Simulation summary

According to PBE, cubic Ga3Li in Pm-3m (-1.6% biaxial strain in the (111) plane) (remark: without LO-TO splitting) has a top optical phonon of 315 cm⁻¹. According to optB86b-vdW, AgThCuS3 in Cmcm (on the lattice of KThCuS3) has a calculated smallest direct gap of 1.780 eV.